We ran DFT-PBEsol on Mn₃Ir₄Ga (Pmmm, no. 47) (remark: doubtful) and found that its total magnetic moment per atom is 0.42 μB per atom.
When Fe₅Ir (Amm2, no. 38) (shear strain of +0.75% between the [100] and [001] directions) is calculated with SOGGA11 (remark: doubtful: the cell isn't fully relaxed), the total magnetic moment per atom is 0.01 μB per atom.
When TaRuCoGa (F-43m, no. 216) (-2% (111) biaxial strain) is calculated with PBEsol+SOC, the total magnetic moment per atom is 0.23 μB per atom.
We ran DFT-PBEsol on Ba₂CuSi₂O₇ (P-42₁m, no. 113) (P = 2 GPa) and found that its total magnetic moment per atom is 0.08 μB per atom.
We ran PBEsol+SOC on Pu₃Ga (P4mm, no. 99) and found that its total magnetic moment per atom is 0.00 μB per atom.
We ran DFT-HSE06 on diiron silicide (P-3m1, no. 164) (ε_[0001] = +1.6%, uniaxial) and found that its total magnetic moment per atom is 1.49 μB per atom.
We ran PBEsol+U on tetragonal perovskite potassium manganese trifluoride (I4/mcm, no. 140) (ε_[001] = +3%, uniaxial) (remark: not the ground state) and found that its total magnetic moment per atom is 1.00 μB per atom.
We ran optB86b-vdW on PdFeOTe (Pmmn, no. 59) (90° spin spiral) and found that its total magnetic moment per atom is 0.00 μB per atom.